| compound | system | theory | remark | isotropic part of the ¹⁷O hyperfine tensor [MHz] | anisotropic ¹⁷O hyperfine coupling constant b (A∥ = a + 2b) [MHz] | eQV_zz/h at the ¹⁷O nucleus [MHz] | spin-up minus spin-down electron count in the atom's Voronoi cell [electrons] |
|---|---|---|---|---|---|---|---|
| baddeleyite-type HfO2 | carbon–barium defect pair (C_O–Ba_Hf), charge +1, spin 1/2, on the O site with 3 Hf at a mean 2.08 Å, about C1 symmetry, nucleus: O with 1 C at 1.42 Å and 3 Hf at 2.21 to 2.35 Å, 1.42 Å from the atom with the most spin | DD-PBE0 on HSE06 geometries | this charge is never the stable one | -12.7 | -14.2 | -7.49 | 0.086 |